Compound & Space group & System & Functional & Result & measured \\
\hline
Y(SeO3)F & P21/c & at 600 K & r²SCAN & lattice thermal conductivity (a) 2.0 W/(m K); lattice thermal conductivity (b) 1.6 W/(m K); lattice thermal conductivity (c) 1.6 W/(m K) & - \\
CaFe2O4-type magnesium aluminum oxide & - & at 300 K & r²SCAN & lattice thermal conductivity 9.7 W/(m K); isotopically pure lattice thermal conductivity 9.7 W/(m K); lattice thermal conductivity in 100 nm grains 7.8 W/(m K); lattice thermal diffusivity 3.0 mm²/s; isochoric heat capacity 3.26 MJ/(m³ K); heat capacity weighted anharmonic linewidth percent of frequency 1.9 & MgAl2O4 (Fd-3m): thermal conductivity = 15 W/(m K) (ceramic) \\
orthorhombic Cu$_2$ZnSiTe$_2$Se$_2$ & Fmm2, orthorhombic & at 300 K & r²SCAN & lattice thermal conductivity 5.4 W/(m K); isotopically pure lattice thermal conductivity 5.5 W/(m K); lattice thermal conductivity in 100 nm grains 2.6 W/(m K); lattice thermal diffusivity 3.3 mm²/s; isochoric heat capacity 1.64 MJ/(m³ K); heat capacity weighted anharmonic linewidth percent of frequency 2.0 & - \\
trigonal CuCoGaF$_6$ & P-31c, trigonal & at 300 K & r2SCAN+U & lattice thermal conductivity (a) 1.8 W/(m K); lattice thermal conductivity (b) 1.8 W/(m K); lattice thermal conductivity (c) 0.83 W/(m K) & - \\
titanite-type NaTiO(PO$_4$) & - & at 300 K & r²SCAN & lattice thermal conductivity 2.7 W/(m K); isotopically pure lattice thermal conductivity 2.7 W/(m K); lattice thermal conductivity in 100 nm grains 2.4 W/(m K); lattice thermal diffusivity 1.1 mm²/s; isochoric heat capacity 2.52 MJ/(m³ K); heat capacity weighted anharmonic linewidth percent of frequency 4.6 & - \\
trigonal InGeSe$_3$ & P-31m, trigonal & at 300 K & r2SCAN+rVV10 & lattice thermal conductivity 3.5 W/(m K); isotopically pure lattice thermal conductivity 3.5 W/(m K); lattice thermal conductivity in 100 nm grains 2.1 W/(m K); lattice thermal diffusivity 2.2 mm²/s; isochoric heat capacity 1.54 MJ/(m³ K); heat capacity weighted anharmonic linewidth percent of frequency 1.9 & - \\
orthorhombic TiP$_2$S$_6$ & Fdd2, orthorhombic & at 300 K & r²SCAN & lattice thermal conductivity (a) 1.4 W/(m K); lattice thermal conductivity (b) 3.1 W/(m K); lattice thermal conductivity (c) 3.6 W/(m K) & - \\
rhombohedral ordered Cd$_{0.5}$Zn$_{0.5}$Se & R3m, rhombohedral & at 300 K & r2SCAN+rVV10 & lattice thermal conductivity 5.7 W/(m K); isotopically pure lattice thermal conductivity 5.8 W/(m K); lattice thermal conductivity in 100 nm grains 3.3 W/(m K); lattice thermal diffusivity 3.6 mm²/s; isochoric heat capacity 1.57 MJ/(m³ K); heat capacity weighted anharmonic linewidth percent of frequency 2.0 & - \\
hexagonal Ba$_3$ZrIr$_2$O$_9$ & P6$_3$/mmc, hexagonal & at 600 K & r²SCAN & lattice thermal conductivity 2.4 W/(m K); isotopically pure lattice thermal conductivity 2.4 W/(m K); lattice thermal conductivity in 100 nm grains 2.0 W/(m K); lattice thermal diffusivity 0.86 mm²/s; isochoric heat capacity 2.80 MJ/(m³ K); heat capacity weighted anharmonic linewidth percent of frequency 3.1 & - \\
orthorhombic CaY$_2$O$_4$ & Cmcm, orthorhombic & at 600 K & r²SCAN & lattice thermal conductivity 2.7 W/(m K); isotopically pure lattice thermal conductivity 2.7 W/(m K); lattice thermal conductivity in 100 nm grains 2.4 W/(m K); lattice thermal diffusivity 0.98 mm²/s; isochoric heat capacity 2.79 MJ/(m³ K); heat capacity weighted anharmonic linewidth percent of frequency 6.9 & - \\
rhombohedral LaZnAsSe & R-3m, rhombohedral & at 300 K & r2SCAN+rVV10 & lattice thermal conductivity (a) 3.4 W/(m K); lattice thermal conductivity (b) 3.4 W/(m K); lattice thermal conductivity (c) 0.74 W/(m K) & - \\
orthorhombic copper(II) niobate & - & at 600 K & r²SCAN & lattice thermal conductivity (a) 2.2 W/(m K); lattice thermal conductivity (b) 2.9 W/(m K); lattice thermal conductivity (c) 2.9 W/(m K) & - \\
monoclinic SbF$_5$ (antimony(V) fluoride) & C2/c, monoclinic & at 300 K & r2SCAN+rVV10 & lattice thermal conductivity (c) 3.3 W/(m K) & - \\
monoclinic LaSbO$_4$ (lanthanum orthoantimonate) & P2$_1$/c, monoclinic & at 600 K & r²SCAN & lattice thermal conductivity (a) 1.7 W/(m K); lattice thermal conductivity (b) 1.7 W/(m K); lattice thermal conductivity (c) 1.4 W/(m K) & - \\
Si2Se & Cmcm & at 600 K & r2SCAN+rVV10 & lattice thermal conductivity (a) 12 W/(m K); lattice thermal conductivity (b) 1.0 W/(m K); lattice thermal conductivity (c) 14 W/(m K) & - \\
trigonal SiC (carborundum) & P3m1, trigonal & at 600 K & r²SCAN & lattice thermal conductivity (a) 160 W/(m K); lattice thermal conductivity (b) 160 W/(m K); lattice thermal conductivity (c) 130 W/(m K) & - \\